Computed values

At the PET-MAD-S 1.6 (machine-learned potential) level, CdMgSSe (Pmm2, orthorhombic) shows a volume of 26 Å³/atom.

According to LDA, BaCaHf₂O₆ (P4/mmm, tetragonal) (remark: doubtful: it includes the strain energy of another functional's geometry) has an energy of formation of -3.7 eV/atom.